{"formula": "Pb6SeS2Te3", "sg": "Cm", "xc": "GGA-PBEsol", "ΔH_mix relative to Pb2SeTe (Cm) and Pb2STe (Cm) [meV per atom]": 4.535}